We ran DFT-r2SCAN on Br migration by the interstitial mechanism in TaN (P-62m) (at rest Br takes a site of N and pushes that atom out, at the highest saddle for diffusion in three dimensions, Br next to 5 Ta and 4 N, host N displaced off the lattice sites) and found that its shortest Br-Ta interatomic distance is 2.26 angstrom, its shortest Br-N interatomic distance is 2.35 angstrom, its Br–vacancy distance (vacancy on the nearest ideal N site) is 1.32 angstrom and its Br jump distance is 2.47 angstrom.